CH3NH(ads) → CH3N(ads) + H(ads) on Si-terminated NiSi2(111) | harmonic transition-state theory on rev-vdW-DF2 (remark: this method missed its lab check on barriers) | log10 of the forward rate constant in s⁻¹ at 200 °C -3.6 | log10 of the forward rate constant in s⁻¹ at 300 °C -0.9 | log10 of the forward rate constant in s⁻¹ at 400 °C 1.1 | log10 of the reverse rate coefficient in s⁻¹ per surface site at 300 °C, for unit coverages of the reacting species 7.5
the reaction Al(EtCp)I* → Al(EtCp)* + I* on Al/Ir-terminated IrAl(110) | harmonic transition-state theory on RPBE//rev-vdW-DF2 (remark: the barrier may be far too high, as the path may not begin at the reactant's lowest pose; no saddle, as the path falls straight to the products) | log10 of the forward rate constant in s⁻¹ at 200 °C 13.0 | log10 of the forward rate constant in s⁻¹ at 300 °C 13.1 | log10 of the forward rate constant in s⁻¹ at 400 °C 13.1 | log10 of the reverse rate coefficient in s⁻¹ per surface site at 300 °C, for unit coverages of the reacting species 5.2
C2H2* dissociation to CHC* and H* on the Ni/Si-terminated NiSi(111) surface with 13.0 preadsorbed Si atoms per nm², 1.16 nm² surface supercell | harmonic transition-state theory on optB88-vdW//rev-vdW-DF2 (remark: the same calculation in rev-vdW-DF2 missed its lab check on clean surfaces' barriers) | log10 of the forward rate constant in s⁻¹ at 200 °C -2.9 | log10 of the forward rate constant in s⁻¹ at 300 °C 0.0 | log10 of the forward rate constant in s⁻¹ at 400 °C 2.0 | log10 of the reverse rate coefficient in s⁻¹ per surface site at 300 °C, for unit coverages of the reacting species 3.2 | log10 of the reaction probability per incident gas molecule at 300 °C 0.0
MoOBr2* dissociation to MoBr2* and O* on the Mo/N termination of β-Mo2N(001) | harmonic transition-state theory on r2SCAN+rVV10//rev-vdW-DF2 (remark: the same calculation in rev-vdW-DF2 missed its lab check on barriers) | log10 of the forward rate constant in s⁻¹ at 200 °C 4.4 | log10 of the forward rate constant in s⁻¹ at 300 °C 5.9 | log10 of the forward rate constant in s⁻¹ at 400 °C 6.9 | log10 of the reverse rate coefficient in s⁻¹ per surface site at 300 °C, for unit coverages of the reacting species 7.6